Computed values

compound & symmetry & functional & volume per atom [Å^3/atom] \\
\hline
AsS2 & P-3m1 & r2SCAN+D3(BJ) & 19.9 \\